Calculated properties

elementary step Mo(cyclo[CCHCHCHCH])(CO)2(NO)(ads) → Mo(CO)2(NO)(ads) + cyclo[CCHCHCHCH](ads) on the Mo(111) surface
functional: harmonic transition-state theory on r2SCAN+rVV10//rev-vdW-DF2
remark: the same calculation in rev-vdW-DF2 missed its lab check on barriers; the barrier may be far too high, as the path may not begin at the reactant's lowest pose; no saddle was found on the path
decadic logarithm of the forward rate coefficient in s⁻¹ at 200 °C: 10.6
decadic logarithm of the forward rate coefficient in s⁻¹ at 300 °C: 11.4
decadic logarithm of the forward rate coefficient in s⁻¹ at 400 °C: 12.0
base-10 logarithm of the per-site reverse rate constant in s⁻¹ at 300 °C and unit coverages: 2.5